We ran DFT (r2SCAN) on the recoil ejection of HfBr from the surface of bare a-HfO2 modified by 2:1 Br-for-O replacement (0.8/nm²) (outward normal recoil on the HfBr moiety as a whole, bridging ligands shared with neighbours included, surface coordination 5 Hf-O/1 Br-Hf, Hf 1.65 Å down from the highest atom, 1.19 nm² surface cell, 0 K) (remark: a learned potential made the glass) and found that its mean Bader charge on the bonded O neighbors before the kick is -1.27 e.